First-principles data

| Crystal | Symmetry | Functional | Mean distance from Na to its 12 nearest neighbours [Å] | Mean distance from Li to its 12 nearest neighbours [Å] |
|---|---|---|---|---|
| NaLi3Cu4S4 | C2/m | HSE06 | 2.973 | 2.841 |